Computed values

r²SCAN run on AuPd7 (space group Fm-3m, no. 225) (remark: without LO-TO splitting) finished: highest optical phonon frequency at Γ = 216 1/cm
r²SCAN run on Al4P3As (space group R3m), -1.5% biaxial strain in the (0001) plane finished: strain energy = 5.981 meV per atom, direction-averaged in-plane stress σip (positive for tension) = -3.081 GPa
r²SCAN run on CaPtSi3 (space group I4mm) finished: room-temperature resistivity = 23.7 μΩ·cm
PBEsol run on Al2AsSb (space group Pmn21), on the lattice of Ga2AsSb finished: calculated electronic band gap = 0.73 eV
WC run on Rb2Au2Se3S (space group Amm2) (remark: doubtful: it includes the strain energy of another functional's geometry) finished: E_f = -0.56 eV/atom
B3PW91 run on ordered Sn0.125Si0.875 (space group Cm, no. 8), -1.6% biaxial strain in the (001) plane finished: calculated lowest direct band-gap energy E_dir = 1.573 eV
PBEsol run on BaSi6N8O (space group Imm2), -2.4% biaxial strain in the (001) plane (remark: without LO-TO splitting) finished: highest optical phonon frequency at Γ = 1179 1/cm
PBEsol run on Ta4Ba5O15 (space group P-3m1, no. 164), -1.6% uniaxial strain along [1-100] finished: strain energy = 2.370 meV per atom, uniaxial stress (tension positive) = -3.385 GPa
HSE06 run on SrBaSbI (space group R3m, no. 160) finished: calculated lowest direct band-gap energy E_dir = 1.907 eV, directionally averaged hole effective mass (harmonic mean) = 0.631 m_e
PBEsol run on MnAlSn (space group I4mm) finished: average volume per atom = 15.1 Å³/atom
HSE06 run on Co7Ge (space group Fm-3m, no. 225) (remark: without LO-TO splitting) finished: highest optical phonon frequency at Γ = 308 1/cm
PBEsol run on InSrGeH (space group P3m1, no. 156) finished: electron effective mass = 0.24 m_e
vdW-DF3-opt1 run on ZnPd2Sc3 (space group P4/mmm, no. 123) finished: average volume per atom = 17.6 Å³/atom
r²SCAN run on BiHgP (space group P3m1, no. 156) finished: calculated electronic band gap = 0.00 eV
r2SCAN+D3(BJ) run on TaZrSeTe3 (space group P3m1, no. 156), +1% biaxial strain in the (0001) plane (remark: without LO-TO splitting) finished: highest optical phonon frequency at Γ = 251 1/cm
PBEsol run on BAl3P2As2 (space group Pmm2, no. 25) finished: directionally averaged hole effective mass (harmonic mean) = 0.292 m_e, modulus of rigidity (Hill average) = 49.70 GPa, Young's modulus (Voigt–Reuss–Hill average) = 125.9 GPa, Poisson's ratio (Voigt–Reuss–Hill average) = 0.267, empirically estimated Vickers hardness = 7.505 GPa